Simulation summary

* SiH₃N(CH₃)₂ on the N(CH₃)₂-modified NbSi₂(101̄2) slab (silicon termination, initial N(CH₃)₂ surface density 3.9 per nm²), 1.53 nm² cell: optB88-vdW//rev-vdW-DF2 (remark: the same calculation in rev-vdW-DF2 missed its lab check on clean surfaces; an adsorbed state may be short-lived) adsorption energy (negative if bound) -0.52 eV
* h-boron nitride, Be on the B site adjacent to Si on the B site, at the measured lattice, charge -1, spin 1/2, about C1 symmetry: HSE06 (remark: this charge is never the stable one) net spin on all the B atoms 0.12 electrons, net spin on all the Be atoms 0.00 electrons, net spin on all the N atoms 0.31 electrons, net spin on all the Si atoms 0.57 electrons
* low-density amorphous InGaZnO₄ (5.24 g/cm³) with an O vacancy: HISS (remark: a learned potential made the glass; not checked against measurements) standard deviation over sites of the transition level (+2/0) 0.45 eV
* the gas-phase ligand exchange Ta((CH3)3CN)(N(CH3)2)3 + SiH2Cl2 → Ta((CH3)3CN)(N(CH3)2)2Cl + SiH2ClN(CH3)2: ωB97X-D3(BJ) transition-state entropy at 298 K and 1 bar (relative to the separated reactants, singlet path, step 2 of 2) -212.8 J/(mol K), zero-point contribution to the transition-state enthalpy (relative to the separated reactants, singlet path, step 2 of 2) 11.6 kJ/mol
* added hydrogen atom in amorphous Ta₇₅Si₂₅, mean over cells, without zero-point energy: RPBE on rescaled r²SCAN geometries (remark: the same calculation in r2SCAN missed its lab check on diffusion barriers; a learned potential made the glass) solution energy at the most stable site (per atom, from H2 gas) -0.29 eV
* amorphous In-Zn oxide (In:Zn = 2:1), In atom (bonded to 6 O at 2.10 to 2.30 Å) (the higher in coupling of 2 such), defect-free, quenched sample 3: HSE06 on r²SCAN geometries (remark: such values missed their lab check, which had only other elements; a learned potential made the glass) quadrupole coupling C_Q of ¹¹⁵In 173 MHz
* Al(C2H5)2Cp adsorbed on Al-terminated Ni2Al3(10-11): r²SCAN+rVV10//rev-vdW-DF2 (remark: the same calculation in rev-vdW-DF2 missed its lab check on binding energies; an adsorbate's ring lies on the surface, and has nearly left its metal; some starts fell apart, so it may be short-lived) harmonic free energy of adsorption at 10 Pa (200 °C) -0.73 eV, harmonic free energy of adsorption at 10 Pa (300 °C) -0.44 eV, harmonic free energy of adsorption at 10 Pa (400 °C) -0.14 eV
* α-cristobalite SiO2(101) with 4.9 single silanols per nm², band of the bend of OH bonded to Si (mixed with the Si-O stretch of OH bonded to Si; motion of the slab's own bonds; the higher in wavenumber of 2 such; 3 modes per cell) at the reacting site before the step O-SiMe3* + Si2Cl6 → O-Si(SiCl3)Cl2* + SiMe3Cl (earlier: SiMe3(NMe2) binds at O-H and loses NMe2 as HNMe2; SiCl3 = trichlorosilyl), 1.6 nm² cell: r²SCAN+rVV10 (remark: such values missed their lab check in r2SCAN+rVV10) harmonic wavenumber of the band's lowest mode 963 cm-1, harmonic wavenumber of the band's highest mode 984 cm-1
* cubic trinickel silicide (space group Pm3̄m, no. 221), Re interstitial: PBEsol on r²SCAN geometries (remark: not checked against measurements; it pushes an atom of Ni off its site) solution energy (against bulk Re) 5.12 eV
* monoclinic Al₇InN₈ (space group Cm, no. 8), Nb on the Al site, an ordered alloy, on the 4b site with 4 N neighbours at a mean 1.90 Å: HSE06 distance from the Nb atom to its nearest neighbour, N (charge +2) 1.92 Å, displacement of the Nb atom from the lattice site (charge +2) 0.05 Å, distance from the Nb atom to its nearest neighbour, N (charge +1) 1.97 Å, displacement of the Nb atom from the lattice site (charge +1) 0.13 Å, distance from the Nb atom to its nearest neighbour, N (charge 0) 2.07 Å, displacement of the Nb atom from the lattice site (charge 0) 0.25 Å
* 3C-carborundum, Fe on the Si site, 3C polytype, charge 0, spin 2, about C3v symmetry, nucleus: Si with 4 C at 1.86 to 1.89 Å, 3.09 Å from the atom with the most spin, mean of 6 alike: HSE06 (remark: may be spin-contaminated; the isotropic part lacks core polarization) isotropic ²⁹Si hyperfine coupling a -5.47 MHz, axial ²⁹Si hyperfine coupling b (A∥ = a + 2b) -0.78 MHz
* clean W(110) surface, band of the C-O stretch of CO bonded to Mo (the 2nd highest in wavenumber of 3 such; one mode per cell) at the reacting site after the step Mo(CO)6 → Mo(CO)5* + CO*, 1.1 nm² cell: r²SCAN+rVV10 (remark: such values missed their lab check in r2SCAN+rVV10; the product may have lower forms) harmonic wavenumber 2066 cm-1
* a single Bi adatom on bare GaN(10-10): rev-vdW-DF2 (remark: the same calculation in r2SCAN+rVV10 missed its lab check on metal adatoms) adsorption energy from the free atom (negative if bound) -2.272 eV
* Si-terminated Mo₃Si(110) with one Mo atom 2.4 Å below the surface replaced by H, H sits at the side of the vacancy, whose formation is included: r²SCAN+rVV10 on rescaled rev-vdW-DF2 geometries (remark: the same calculation in rev-vdW-DF2 missed its lab check on pure metals) substitution energy (H taken from gaseous ½ H2, Mo returned to solid Mo) 2.10 eV, segregation energy (from the like site 4.1 Å deep, negative if this site is favored) -0.14 eV
* β-Si₃N₄(0001) with NH₂ and NH coverages of 6.0 and 6.0 nm⁻², band of the rock of NH2 bonded to Si (one mode per cell) at the reacting site before the step N-MoCl4* + NH3 → N-MoCl3(NH2)* + HCl (earlier: MoCl5 binds at N-H and loses Cl as HCl; one surface proton had also moved), 1.5 nm² cell: rev-vdW-DF2 (remark: not checked against measurements) infrared intensity (per cell, field normal to the surface) 4.9 km/mol
* a shorted capacitor of wurtzite Al0.67Sc0.33N (0001) between Ir-ended IrAl(001) electrodes, 8 cation planes thick, ordered alloy with zigzag chains of the rarer cation, CsCl-type IrAl strained to fit the film, abrupt single-domain model, polarized from bottom to top, with one N moved from the film's outermost layer into the electrode at the bottom interface, one per 83 Å², neutral cell, planes counted from the interface that the polarization points away from: r²SCAN+rVV10 (remark: not checked against measurements; the electrode is strained by up to 5.7%) mean cation Bader charge in cation plane 7 2.22 e, mean cation Bader charge in cation plane 8 2.16 e